DFT results

compound & symmetry & system & functional & remark & isotropic ²⁹Si hyperfine parameter A_iso [MHz] & anisotropic HF interaction constant b for ²⁹Si (defined by A∥ = a + 2b) [MHz] \\
\hline
diamond cubic Si & Fd-3m, cubic & defect pair of a substitutional Au impurity and Li in an interstitial position, charge 0, spin 1, about C3v symmetry, nucleus: Si with 3 Si at 2.33 Å and 1 Au at 2.36 Å, 2.36 Å from the atom with the most spin & HSE06 & the ground state is unsure; rough, as it's sensitive to the k-mesh; the isotropic part lacks core polarization & 17.7 & 0.86 \\
alpha-quartz SiO2 & - & defect pair of an As-on-Si substitution and a S-on-O substitution, charge 0, spin 1/2, about C1 symmetry, nucleus: Si with 4 O at 1.61 to 1.62 Å, 3.96 Å from the atom with the most spin & DD-PBE0 on HSE06 geometries & the isotropic part lacks core polarization & -10.2 & -0.72 \\
4H-SiC & - & defect pair of an Al-on-Si substitution and an Al-on-Si substitution, 4H polytype, charge 0, spin 1, on the quasi-cubic site of Si and the quasi-cubic site of Si, about Cs symmetry, nucleus: Si with 4 C at 1.86 to 1.90 Å, 3.75 Å from the atom with the most spin & PBEsol on HSE06 geometries & the ground state is unsure; probably depends on the cell's size; the isotropic part lacks core polarization & 4.85 & -0.21 \\
β-Si3N4 & P6_3/m, hexagonal & defect pair of a C-on-N substitution and a Mg-on-Si substitution, charge 0, spin 1/2, on the N site with 3 Si at a mean 1.73 Å, about C1 symmetry, nucleus: Si with 4 N at 1.63 to 1.99 Å, 2.9 Å from the atom with the most spin & PBEsol on HSE06 geometries & the isotropic part lacks core polarization & -32.0 & -4.19 \\
hexagonal La2O3 & P-3m1, trigonal & defect pair of a N-on-O substitution and a Si-on-La substitution, charge +1, spin 1/2, on the O site with 6 La at a mean 2.73 Å, about Cs symmetry, nucleus: Si with 4 O at 1.65 to 1.68 Å, part of the defect, 3.62 Å from the atom with the most spin & r2SCAN on HSE06 geometries & this charge is never the stable one; the isotropic part lacks core polarization & 0.91 & -0.38 \\
tetragonal Hf1 O4 Si1 & I4_1/amd, tetragonal & defect pair of an Al-on-Si substitution and an Al-on-Si substitution, charge -1, spin 1/2, about Cs symmetry, nucleus: Si with 4 O at 1.62 to 1.63 Å, 3.95 Å from the atom with the most spin & r2SCAN on HSE06 geometries & this charge is never the stable one; the isotropic part lacks core polarization & 1.05 & -0.17 \\
orthorhombic N2 O1 Si2 & Cmc2_1, orthorhombic & Cr-on-Si substitution, charge -2, spin 2, about C1 symmetry, nucleus: Si with 1 O at 1.63 Å and 3 N at 1.64 to 1.74 Å, 3.04 Å from the atom with the most spin & HSE06 & the isotropic part lacks core polarization & -8.28 & -0.61 \\
zinc-blende Si0.5Ge0.5 & - & Mn-on-Si substitution, an ordered alloy, charge -1, spin 2, about Cs symmetry, nucleus: Si with 4 Ge at 2.36 to 2.41 Å, 3.99 Å from the atom with the most spin, mean of 2 alike & DD-PBE0 on HSE06 geometries & may be spin-contaminated; the isotropic part lacks core polarization & -6.39 & -0.61 \\